{"compound": "Ta(NMe2)5 adsorbed on Si(110), with one H on each top Si atom", "system": "adsorbed without dissociation, 0.80/nm²", "method": "r²SCAN+rVV10", "shortest nonbonded distance from adsorbate H to surface H [Å]": 2.31, "largest change in Ta-N bond length on adsorption [Å]": 0.016}
{"compound": "H2S adsorbed on 4H-SiC(000-1), with one H on each top C atom", "system": "coverage 1.02 per nm², intact", "method": "r²SCAN+rVV10", "shortest nonbonded distance from adsorbate H to surface H [Å]": 2.32, "largest change in S-H bond length on adsorption [Å]": 0.002}
{"compound": "SiH₄/a-Si₃N₄ (4.3 F nm⁻², 4.3 NH nm⁻²)", "system": "adsorbed without dissociation, 0.86/nm²", "method": "r²SCAN+rVV10", "remark": "one small patch, and a learned potential made the glass; the surface is metastable, as it has a lower form", "shortest nonbonded distance from adsorbate H to surface H [Å]": 2.28, "largest change in Si-H bond length on adsorption [Å]": 0.005}